Simulation summary

Q: What does r2SCAN meta-GGA give for interstitial Co in wurtzite AlN in P63mc (charge +1, 2 unpaired electrons)?
A: The separation between the cobalt atom and each of its 3 nearest nitrogen atoms is 2.07 Å, the Co–N stretching force constant for the 3 nearest N neighbors is 7.3 eV/Å², the separation between the cobalt atom and each of its 3 nearest aluminum atoms is 2.21 Å, the Co–Al stretching force constant for the 3 nearest Al neighbors is 9.2 eV/Å², the Co–N distance (4th to 6th nearest N atoms) is 2.34 Å and the bond-stretching force constant k between Co and its 4th through 6th closest N atoms is 0.9 eV/Å².

Q: What does HSE06 hybrid DFT give for the La–vacancy complex (La_Hf–V_O) in HfZrO₄ in Pc (polar orthorhombic phase, Hf and Zr in alternate (001) planes, charge -2, spin 1/2, on the O site with 2 Hf and 1 Zr at a mean 2.11 Å, about C1 symmetry, nucleus: La with 7 O at 2.33 to 2.89 Å, part of the defect, 3.53 Å from the atom with the most spin) (remark: hardly checked against measurements for such a metal; the isotropic part lacks core polarization)?
A: The ¹³⁹La A-tensor principal component (smallest in magnitude) is -12.5 MHz, the intermediate-magnitude principal value of the ¹³⁹La hyperfine tensor is -27.9 MHz and the largest-magnitude principal value of the HFC tensor A(¹³⁹La) is -39.5 MHz.

Q: What does TASK give for Cl-decorated O vacancy near the interface of amorphous HfO₂ on amorphous Al₂O₃ (0.1 Å into the a-Al₂O₃ from interface 1) (remark: one site in one model; shallow levels aren't counted; the passivant doesn't stay bonded at the defect; includes a wider rearrangement of the stack; its depth differs with its charge)?
A: The stable charge state q at EF = EV (amorphous HfO₂) is 3 e and the equilibrium charge state at EF = EC in a-HfO₂ is 1 e.

Q: What does r2SCAN molecular dynamics give for the Si recoil in Si₃N₄ (182-atom β-Si₃N₄-type supercell at 0 K, struck atom bound to 4 nitrogen atoms, momentum transferred roughly 3° off the [0001] direction and 31° off the direction of a bonded atom, along a line passing 0.1 Å from the silicon atom 2.9 Å further on)?
A: The maximum kinetic energy of any atom other than the PKA at a recoil energy of 42.8 eV is 9.4 eV, the maximum kinetic energy of any atom other than the PKA at a recoil energy of 51.4 eV is 10.9 eV, the maximum kinetic energy of any atom other than the PKA at a recoil energy of 61.6 eV is 13.7 eV, the maximum kinetic energy of any atom other than the PKA at a recoil energy of 74 eV is 18.2 eV, the maximum kinetic energy of any atom other than the PKA at a recoil energy of 88.7 eV is 24.8 eV and the maximum kinetic energy of any atom other than the PKA at a recoil energy of 97.2 eV is 28.4 eV.

Task: estimate the HSE06 on r2SCAN geometries result for a Ga atom (bonded to 5 O at 1.88 to 2.00 Å) (the lower in coupling of 2 such) in amorphous Ga2O3 (defect-free, quenched sample 5) (remark: such values missed their lab check; a learned potential made the glass).
Answer: C_Q(⁷¹Ga) 20.2 MHz

Q: What does r2SCAN+rVV10 on rescaled rev-vdW-DF2 geometries give for P at a subsurface interstitial site of Si-terminated NbSi₂(101̄2) (1.0 P nm⁻², minimum-energy site for 2.15 Å ≤ depth ≤ 4.3 Å) (remark: the same calculation in rev-vdW-DF2 missed its lab check on pure metals; metastable, as a structure with a displaced host atom lies over 1 eV lower)?
A: The incorporation energy of P with μ_P = E(PH₃) − 3/2 E(H₂) (gas-phase molecules, negative when exothermic) is 2.42 eV and the ΔE vs. P(ads) is 3.84 eV.

Task: estimate the r2SCAN meta-GGA result for an O atom (bonded to 2 In and 2 Zn; 3.39 Å from the defect) at an O vacancy (charge 0; the missing O was bonded to 2 In and 2 Zn; nearest metals Zn at 1.7 Å, In at 2.1 Å, In at 2.1 Å, Zn at 2.7 Å and Zn at 3.3 Å) in amorphous In-Zn oxide (In:Zn = 1:2) (remark: such values missed their lab check; a learned potential made the glass; it may ionize in a larger cell).
Answer: C_Q(¹⁷O) 2.31 MHz and asymmetry ηQ of the quadrupole coupling tensor 0.57

Task: estimate the transition-state theory on PBEsol with r2SCAN+rVV10's prefactor result for a single Co adatom on Ir(111) covered by one pseudomorphic Pt layer (remark: not checked against measurements; the added element's arrangement is assumed).
Answer: jump rate per path along the easiest diffusion direction at 25 °C 3.9e+09 s⁻¹, jump rate per path along the easiest diffusion direction at 100 °C 1.2e+10 s⁻¹ and jump rate per path along the easiest diffusion direction at 250 °C 4.2e+10 s⁻¹

Q: What does r2SCAN meta-GGA give for an O atom (bonded to 2 Ga and 1 Zn; 3.26 Å from the defect) at interstitial H (charge -1; as H on metal; nearest metals Ga at 1.7 Å, Ga at 1.8 Å, Zn at 2.7 Å, Zn at 3.0 Å and Ga at 3.1 Å) in gallium zinc oxide (amorphous, 2 Ga per 1 Zn) (remark: not checked against measurements; a learned potential made the glass; usually not the lowest form at this charge; without the cell's charged background, about 0.2 eV higher per unit of positive charge; with the core hole its sign may differ)?
A: The O 1s BE shift (initial state only) vs. mean O BE of the defect-free film is 0.10 eV and the initial-state O 1s core-level shift (CLS) from the same atom's binding energy in the pristine structure is -0.41 eV.

Task: estimate the PW6B95-D3(BJ)//ωB97X-D3(BJ) result for the gas-phase oxidative addition Ru(Me-amd)2(CO) + Si2H6 → Ru(Me-amd)2(SiH3)2(CO) (Me-amd: N,N'-dimethylacetamidinate) (remark: the same calculation in ωB97M-V missed its lab check on activation energies).
Answer: ΔH‡ (298 K, singlet path, vs. separated reactants) -27.1 kJ/mol

Task: estimate the ωB97M-V/SMD//B3LYP-D4 result for the aqueous Si(OSiH₃)F₂-OSiH₃ + HF₂⁻ reaction (Si–O cleavage, SiO₂ cluster model) (no added explicit water, 1 mol L⁻¹ etchant, associative reaction path) (remark: this method missed its lab check; with so few waters the separated reactants lie too high, so the etchant seems too reactive).
Answer: ΔG of the reactant complex vs. separated reactants (25 °C) 7.1 kJ/mol, free energy of the Si–F bond-forming transition state TS1 relative to the isolated reactants at 25 °C 7.9 kJ/mol, Gibbs free energy of the first intermediate (adduct) relative to the separated reactants at 25 °C -13.8 kJ/mol, relative Gibbs energy of TS2 (Si-F formation and H transfer, 25 °C, separated reactants = 0) 54.1 kJ/mol, Gibbs free energy of the second intermediate (adduct) relative to the separated reactants at 25 °C -10.5 kJ/mol and G(INT3, adduct) − G(separated reactants) at 25 °C -15.5 kJ/mol

Q: What does r2SCAN+rVV10 give for the non-polar Pbcn phase of HfO₂ with 3.12% of the cations replaced by Sr and 3.12% by Mo (fully relaxed, single Hf₃₀SrMoO₆₄ SQS)?
A: The ECN(Sr) is 6.3, the mean bond length of strontium atoms is 2.415 Å, the ECN(Hf) is 5.8, the mean bond length of hafnium atoms is 2.081 Å, the ECN(Mo) is 5.3 and the mean bond length of molybdenum atoms is 1.899 Å.

Q: What does r2SCAN+rVV10 give for the band of the Ru-O stretch of O bonded to C and Ru (2 modes per cell) at the reacting site after the step W(CO)6 → W(CO)5* + CO* on bare Ru(0001) surface (simulation cell of 1.0 nm²) (remark: such values missed their lab check in r2SCAN+rVV10; the product may have lower forms)?
A: The intensity-weighted harmonic frequency ΣI_iω_i/ΣI_i is 321 cm⁻¹.

Q: What does r2SCAN+rVV10//rev-vdW-DF2 give for TiI₄* on I-precovered Al-terminated γ-TiAl(110) (6.6 I per nm²) (A = 1.37 nm²) (remark: the same calculation in rev-vdW-DF2 missed its lab check on clean surfaces; the surface itself rearranges; the energy of spin polarization is rev-vdW-DF2's; may include a further rebuilding of the surface; the slab's lower magnetic state isn't used; it binds differently on the clean surface)?
A: The change in adsorption energy relative to the clean surface (positive = weaker binding) is 0.38 eV.

Q: What does DD-PBE0 on r2SCAN geometries give for an extra Na atom in amorphous HfSiO4 (charge +1, Fermi level at mid-gap, mean over cells' lowest sites) (remark: not checked against measurements; a learned potential made the glass; the glass settled further in some cells)?
A: The solution energy relative to a free Na atom is -3.94 eV.

Q: What does ωB97X-D3(BJ) give for the ligand-exchange pathway from SiBr₃CH₃ + Al(CH₃)₃ to SiBr₂(CH₃)₂ + Al(CH₃)₂Br in the gas phase?
A: The d(Si–C) of the new bond in the first product is 1.85 Å, the Mayer bond order (MBO) of the newly formed Si–C bond in the first product is 1.18, the partial atomic charge (Hirshfeld) on Si in product 1 is 0.34 e, the newly formed Al–Br bond distance in product 2 is 2.27 Å, the BO_Mayer(Al–Br) of the new bond in product 2 is 1.12 and the Al Hirshfeld charge (product 2) is 0.55 e.

Task: estimate the PW6B95-D3(BJ)//ωB97X-D3(BJ) result for the gas-phase ligand exchange Ru(CH3)Cl3 + Al(CH3)3 → Ru(CH3)2Cl2 + Al(CH3)2Cl (remark: not checked against measurements; a ground state's spin is unsure).
Answer: ΔHr(T = 298 K) -119.6 kJ/mol

Task: estimate the r2SCAN meta-GGA result for F migration by the interstitial mechanism in Ta5N6 in P63/mcm (at the highest saddle for diffusion along [001], F next to 3 Ta and 6 N) (remark: the real crystal is probably full of vacancies, unlike this ideal one).
Answer: energy ħω of the lower of the two F modes transverse to the diffusion path (frozen lattice) 98 meV and vibrational quantum of F for the higher of two modes orthogonal to the reaction coordinate (rigid host) 98 meV

Q: What does HSE06 ΔSCF on r2SCAN+rVV10 geometries give for a surface Cu atom (bonded to H and O, and to Si of the adsorbate; 0.7 Å below the adsorbate-free surface's top heavy atom) beside reacted trisilylamine (split into H8NSi3 (on Cu and O) and H (on Cu)) on pristine Cu₂O (111) facet (surface coverage 0.81 nm⁻²) (remark: its lab check passed, but had no case like this; another termination may be more stable; the surface is metastable, as it has a lower form; its calibration, in a metal, may not carry over; other products may be lower; less sure for a transition metal in a compound)?
A: The Cu 2p3/2 core-level binding energy (CLBE, from the surface's pre-adsorption vacuum level, aligned to one measured peak) is 938.16 eV.

Task: estimate the HISS result for a near-interface H interstitial at Al₂SiO₅ on GaN(0001) (depth 0.3 Å in GaN from interface 2 (N-polar (0001̄) GaN/Al₂SiO₅), q = +1: bonded to 1 N, q = -1: bonded to 1 Si) (remark: one site in one model; shallow levels aren't counted).
Answer: most stable defect charge state with the Fermi energy at the valence-band maximum of GaN 1 e and thermodynamically stable charge state at EF = E_CBM in GaN -1 e

Task: estimate the HSE06 ΔSCF on r2SCAN+rVV10 geometries result for a B atom (in BH2; bonded to 2 H, and to O of the surface) of reacted B2H6 (split into BH2 (on Hf and O) and BH4 (on Hf)) on clean monoclinic HfO₂(001) surface (surface coverage 0.95 nm⁻²) (remark: not checked against measurements; the surface is metastable, as it has a lower form; other products may be lower).
Answer: B 1s binding energy minus that of B bonded to 4 H and B in gaseous B₂H₆ 0.09 eV

Task: estimate the RPBE on rescaled PBEsol geometries result for (0001) cleavage through a layer of substitutional Ir on Co sites in hexagonal Co in P6₃/mmc (Ir coverage 4.78 atoms nm⁻² or 1 per 4 primitive 1×1 cells, no net cell charge, cleavage through a 1.98 Å interlayer gap) (remark: not checked against measurements).
Answer: change in rigid work of separation per Ir atom relative to the pure crystal -0.19 eV, peak tensile stress in unrelaxed cleavage, approximated by the stress at PBEsol's peak-stress opening 28.8 GPa and relative change in maximum cleavage stress compared with the pristine crystal, estimated at the PBEsol peak-stress separation -0.3 %

Task: estimate the r2SCAN with half a core hole result for an O atom (of a hydroxyl; neighbours In at 2.11 Å (which has 5 O), In at 2.25 Å (5 O), In at 2.31 Å (6 O); H at 0.989 Å; 0.99 Å from the defect) at interstitial H (charge +1; as a hydroxyl; nearest metals In at 2.5 Å, In at 2.6 Å, Ga at 2.6 Å, In at 2.6 Å and In at 2.7 Å) in amorphous In-Ga oxide (In:Ga = 2:1) (1 eV broadening, energy scale calibrated to ZnO's measured peak) (remark: not checked against measurements; a learned potential made the glass).
Answer: peak absorption cross section at the oxygen K edge (1st peak out of 2) 1.08 Mb and O K-edge absorption cross section at the 2nd of 2 peaks 1.25 Mb

Task: estimate the PBEsol on r2SCAN geometries result for Nb diffusion via vacancies in hexagonal Ta₂AlC in P6₃/mmc (on the Al sublattice, in a pair with one Al vacancy) (remark: not checked against measurements).
Answer: Eb(solute–vacancy), with Eb > 0 for attraction -0.06 eV